formula  space group  system  theory  remark  result
Ra2AsI  R-3m  neutral I vacancy, 28-atom cell, from the pure elements  rev-vdW-DF2  doubtful: it includes the strain energy of another functional's geometry  defect formation energy 3.9 eV
orthorhombic AGSe  -  -  PBEsol  -  mean electron mass 0.05 m_e
MgCu2O3  Pmmn  -  r2SCAN+SOC  -  density of states within about 0.4 eV of the Fermi level 0.370 states/eV per atom
NbRuCo4  F-43m  zirconium substitutional on niobium, 1/4 substitution  HISS  -  density of states within about 0.4 eV of the Fermi level 0.394 states/eV per atom; spin polarisation near the Fermi level -12.28 %; net spin moment of the cell 34.54 μB; largest spin moment on one atom 2.144 μB
HgZnSe2  Pna21  -  r2SCAN  -  energy of formation -0.5 eV/atom
TaMo2RuGe8  Pm  neutral boron interstitial, 24-site supercell  HSE06  -  density of states within about 0.4 eV of the Fermi level 0.207 states/eV per atom
NaTlO2  P63/mmc  neutral sodium-site vacancy, 32-atom supercell, referenced to the pure elements  LDA  doubtful: it includes the strain energy of another functional's geometry  defect formation energy 4.2 eV
Ti2CN  P-1  Si substituting for C (site 1 of 2), 1 in 6  LDA  -  density of states within about 0.4 eV of the Fermi level 0.347 states/eV per atom
Ta2NbGa2  P4/mbm  (100) facet, slab thickness = 10.3 Å  PBEsol  -  computed band gap 0.0 eV
ordered Ga0.7Al0.3  C2/m  -  HSE06  doubtful: it includes the strain energy of another functional's geometry  energy of formation 0.1 eV/atom
NbCoP  Pnma  (100) surface, 9.1 Å film  PBEsol  -  density of states within about 0.2 eV of the Fermi level 0.971 states/eV per atom
TiVInC  P-3m1  -  PBEsol  -  density of states within about 0.4 eV of the Fermi level 0.520 states/eV per atom
RuCo5Cu2  P-6m2  manganese substitutional on cobalt (site 2 of 3), 5% Mn doping  PBEsol  -  density of states within about 0.4 eV of the Fermi level 1.103 states/eV per atom; spin polarisation near the Fermi level -25.35 %; net spin moment of the cell 32.52 μB; largest spin moment on one atom 2.557 μB
Ca2RuPt3Si4  P-4m2  neutral platinum-site vacancy (4-fold site), 40-atom supercell, referenced to the pure elements  HSE06  doubtful: it includes the strain energy of another functional's geometry  defect formation energy 4.0 eV
AuSb4Te7  P-3m1  lead substitutional on antimony (site 2 of 2), 1/12 substitution  optB88-vdW  -  density of states within about 0.4 eV of the Fermi level 0.416 states/eV per atom
shcherbinaite (vanadium(V) oxide)  -  lithium substitutional on vanadium, 1/8 substitution  r2SCAN  -  net spin moment of the cell 2 μB; largest spin moment on one atom 0.713 μB
Cu5Sb  -  (010) thin film, ≈8 Å thick, Sb → As substitution at the outermost Sb sites  PBEsol  -  mean distance to the nearest neighbour 2.466 Å; height between the outermost atoms 5.622 Å; distance from a replaced site to the nearest atom of the rest of the film 2.440 Å
LaSc2BiO6  Pmm2  -  HSE06  -  lattice constant a 3.801 Å; lattice constant b 7.807 Å; lattice constant c 5.079 Å
CdHg2S3  Cmc21  (100) facet, slab thickness = 12.4 Å  PBEsol  -  ionization energy 5.7 eV
Sc3InAl2N6  Pmmm  tin substitutional on aluminum, 1/8 substitution  r2SCAN+SOC  doubtful: it includes the strain energy of another functional's geometry  substitution energy 3.9 eV
Ta2WTiC4  I-4m2  (100) facet, slab thickness = 8.8 Å  r2SCAN  -  surface energy 1.6 J/m2
SrYBS4  P21/m  zinc substitutional on boron, 1/4 substitution  HSE06  -  computed widest gap near the Fermi level 2.220 eV; computed gap between filled and empty levels 0.000 eV
Zr5AgSn3  P63/mcm  gallium substitutional on tin, 8.33% Ga doping  r2SCAN  -  density of states within about 0.4 eV of the Fermi level 0.659 states/eV per atom
KCdBiCl6  P312  -  DD-r2SCANH  -  computed widest gap near the Fermi level 6.686 eV; computed gap between filled and empty levels 6.686 eV
Pt6Ni5Si  Cmmm  -  PBEsol  -  bulk modulus 250 GPa
L12 Au3Cu  -  (311) facet, slab thickness = 7.2 Å  r2SCAN  -  surface energy 1.2 J/m2
CsNaMgO2  C2/c  (001) facet, slab thickness = 9.7 Å  LDA  -  electron affinity 1.9 eV
MnFe2Ga  Immm  (100) surface, 8.8 Å film  HSE06  -  net moment 2.4 μB/atom
Sn3Te2S2  P-1  bismuth substitutional on tellurium, 1/10 substitution  PBEsol  -  substitution energy 0.6 eV
Cu2HgSiTe3S  Cm  -  r2SCAN  -  energy of formation -0.2 eV/atom
V3Mo2Ru  P4/mmm  (110) facet, slab thickness = 6.4 Å  HSE06  doubtful: it includes the strain energy of another functional's geometry  surface energy 3.2 J/m2
Ta4NbTe4  I4/m  -  HSE12s  -  computed band gap 0.0 eV